Mg2Er/AlN(000-1) stack
functional: r2SCAN with HSE06 band edges
remark: this method failed its lab check; 4f levels left out
Φ_Bn: 1.89 eV
Φ_Bp: 3.72 eV

HgCdS (43.75% Hg)/MgSe heterojunction, (001) orientation, at the in-plane lattice constant of InP
functional: HSE06 + SOC
CBM of MgSe relative to Hg0.4375Cd0.5625S: 1.739 eV
VBM of Hg0.4375Cd0.5625S relative to MgSe: 0.517 eV
computed bandgap of Hg0.4375Cd0.5625S: 1.268 eV
computed bandgap of MgSe: 3.524 eV